First-principles data

| Crystal | System | Functional | Remark | Stable charge with the Fermi level at the VBM of Si0.25Ge0.75 [e] | Stable charge with the Fermi level at the CBM of Si0.25Ge0.75 [e] |
|---|---|---|---|---|---|
| Ge dangling bond (backed by two Si and one Ge) with B in place of the Ge near the interface of SiO2 on relaxed Si0.25Ge0.75(001) | z = 1.4 Å into Si$_{0.25}$Ge$_{0.75}$, with z = 0 at interface 1 | r²SCAN | one site in one model; shallow levels aren't counted | 0.00 | -1 |